Simulation summary

Crystal & Case & Theory & Remark & Result \\
\hline
gas-phase dissociative ionization e⁻ + TiF4(thf) → TiF3(thf) + F⁺ + 2 e⁻ & thf: tetrahydrofuran & PBE0-D3(BJ)//ωB97X-D3(BJ) & not checked against measurements & thermochemical threshold energy at 0 K 22.70 eV \\
a-InGaZnO$_{4}$ (cooling rate 270 K/ps) & O atom (neighbours Ga at 1.85 Å (which has 4 O), Zn at 1.91 Å (4 O), Zn at 1.97 Å (4 O)), quenched sample no. 1, free of defects, convolved with a 1 eV broadening function, energies calibrated on the observed peak of ZnO & r²SCAN with half a core hole & not checked against measurements; a learned potential made the glass & peak cross-section of the O K-edge absorption (1st of 2 peaks) 1.10 Mb; peak cross-section of the O K-edge absorption (2nd of 2 peaks) 0.73 Mb \\
reaction Rh(C2H4)2Cp(g) + 18 HCOOH(g) → Rh(s) + 27 CO(g) + 31/2 H2(g) + 9 H2O(g) & - & rev-vdW-DF2 & this method missed its lab check, putting depositions too far uphill & electronic reaction energy 28.48 eV; reaction free energy with each gas at 1 bar (200 °C) 2.02 eV; reaction free energy with each gas at 1 bar (300 °C) -2.53 eV; reaction free energy with each gas at 1 bar (400 °C) -7.09 eV \\
amorphous TiO$_{2}$ film surface with an areal OH density of 4.1/nm² & reaction C2H5O* → C2H4 + O* + H* at a full inhibitor layer of ethanol (bound by EtOH + OH* → C2H5O* + H2O; 4.1 per nm²), 1.46 nm² surface unit cell & ωB97M-V//r²SCAN+rVV10 & r2SCAN+rVV10 missed its lab check on layers' densities and losses; one patch of a glass that a learned potential made & activation barrier 1.75 eV; reaction energy (to the adsorbed products) 0.21 eV; reaction energy (to the separated products) 0.70 eV; desorption energy of the gaseous product 0.49 eV \\
half-monolayer (2×1) phase of O in triply coordinated sites on Mo(110) & O atom (bonded to C, and to 2 Mo of the surface) of intact adsorbed tricarbonyl(2,3-dimethylbutadiene)ruthenium, adsorption density 0.89 nm⁻² & RPBE ΔSCF on r²SCAN+rVV10 geometries & not checked against measurements; at best metastable, as a reacted form is lower & core-level O 1s binding-energy shift (relative to O bonded to C in gaseous Ru(dmbd)(CO)3, after adding the adsorbate-free surface's work function) -2.79 eV \\
gas-phase ion-pair formation e⁻ + Mg(allyl)2 → Mg(allyl)⁺ + allyl⁻ + e⁻ & - & PBE0-D3(BJ)//ωB97X-D3(BJ) & not checked against measurements & thermochemical threshold energy at 0 K 8.41 eV \\
In$_{2}$O$_{3}$ in the amorphous phase & O atom (bonded to 4 In; 2.77 Å from the defect) at an O vacancy (charge +2; the missing O was bonded to 3 In; nearest metals In at 2.5 Å, In at 2.7 Å, In at 2.8 Å, In at 2.9 Å and In at 3.6 Å) & r²SCAN & such values missed their lab check; a learned potential made the glass & quadrupole coupling C_Q of ¹⁷O 2.53 MHz; field-gradient asymmetry η 0.27 \\
amorphous In-Zn mixed oxide with a molar In-to-Zn ratio of 1:5 & O atom (bonded to 4 Zn; 3.89 Å from the defect) at interstitial H (charge -1; as H on metal; nearest metals Zn at 1.6 Å, Zn at 1.7 Å, Zn at 2.4 Å, Zn at 2.6 Å and Zn at 3.1 Å) & r²SCAN & such values missed their lab check; a learned potential made the glass; usually not the lowest form at this charge & quadrupole coupling C_Q of ¹⁷O 2.95 MHz; field-gradient asymmetry η 0.37 \\